According to r2SCAN+rVV10, the reaction SiH4(g) + H* → SiH3* + H2(g) (exchange with a surface group; the molecule's Si atom gives one of its own H atoms to the leaving group, and takes the surface's) at a surface Si atom on Si(001)-(2×1):H with a single P atom directly beneath the reaction site (2.36 nm² simulation cell) has an interatomic distance of the newly created Si-Si bond in the reaction product of 2.34 Å and an interatomic distance of the newly created Si-H bond in the reaction product of 1.49 Å.
According to r2SCAN+rVV10, the band of the Ge-H stretch of GeH bonded to Ge and two Si (mixed with the Ge-H stretch of GeH bonded to two Ge and Si; 2 modes per cell) on Si0.5Ge0.5(100), with OH on each dimer's Si and H on its Ge, on alternate sides of the row (1.2 nm² cell) (remark: not checked against measurements; this method's intensities are noisy on Si and Ge, and weak ones by twofold or more; one random arrangement of the alloy) has an IR intensity per cell from the dynamic dipole normal to the surface of 14 km/mol.
At the r2SCAN+rVV10 level, a full inhibitor layer of benzotriazole (bound by benzotriazole → C6H4N3* + ½ H2) on bare (111) face of copper (1.48 nm² supercell, coverage of 4.7 molecules/nm²) shows a widest opening diameter with the most weakly bound molecule removed of 2.1 Å, a van der Waals surface coverage of 0.97, a largest gap diameter of 0.7 Å and an average elevation of the molecules' outermost atoms above the surface of 6.9 Å.
According to r2SCAN, a W atom (bonded to 1 O at 2.08 Å and 9 W at 2.58 to 3.21 Å; in the electrode's outer plane) in a stack of W(110)–amorphous Al2O3–W(110) junction with O added at an areal density of 6.2 nm⁻² (remark: one small model of the interface; the stack has a lower, rebuilt form) has a net atomic charge of W from Bader analysis of the ground state of 0.12 e.
At the r2SCAN+rVV10 level, a neutral As atom on Si's site in H-passivated Si(001)-(2×1) (2.36 nm² simulation cell) (remark: this method missed its lab check) shows an energy of the atom in the outermost layer relative to the ninth layer of 0.38 eV, a layer-9-to-layer-2 segregation energy, negative values favour segregation of 0.00 eV, an E(layer 3, between dimer rows) − E(layer 9) of 0.13 eV, an energy change on moving the atom from the ninth to the third layer, beneath a dimer row of -0.04 eV, an E_seg(9→4), inter-row site, negative = favourable of 0.08 eV and an E_seg(9→4), site below a dimer row, negative = favourable of 0.01 eV.
According to PBEsol (partly with r2SCAN force constants) + T-matrix and Boltzmann transport, the Zn_Si defect in diamond cubic Si (Fd-3m, no. 227) (defect charge -2, concentration 1e20 cm⁻³, carrier-phonon scattering not included) (remark: the same calculation in r2SCAN missed its lab check on dopants that give free carriers) has an avg. phonon-defect scattering rate (ΔM only, f = 1 THz) of 0.062 ns⁻¹, an avg. phonon-defect scattering rate (ΔM only, f = 1.5 THz) of 0.38 ns⁻¹, an avg. phonon-defect scattering rate (ΔM only, f = 2 THz) of 1.7 ns⁻¹, an avg. phonon-defect scattering rate (ΔM only, f = 3 THz) of 47 ns⁻¹, an avg. phonon-defect scattering rate (ΔM only, f = 4 THz) of 46 ns⁻¹ and an avg. phonon-defect scattering rate (ΔM only, f = 6 THz) of 28 ns⁻¹.
At the PBEsol on HSE06 geometries level, O on N's site next to a vacancy of N in β-Si3N4 (P63/m) (charge -1, spin 1/2, on the N site with 3 Si at a mean 1.73 Å and the N site with 3 Si at a mean 1.74 Å, about Cs symmetry, nucleus: Si with 4 N at 1.72 to 1.75 Å, 3.14 Å from the atom with the most spin, mean of 2 alike) shows an integrated spin magnetization in the atom's Voronoi volume of 0.004 electrons.
At the r2SCAN on HSE06 geometries level, the N_C–F_C center in 4H-SiC (4H polytype, charge +1, spin 1/2, on the hexagonal site of C and the quasi-cubic site of C, about C1 symmetry, nucleus: C with 4 Si at 1.88 to 1.91 Å, 4.87 Å from the atom with the most spin) (remark: this charge is never the stable one) shows an integrated spin magnetization in the atom's Voronoi volume of 0.034 electrons.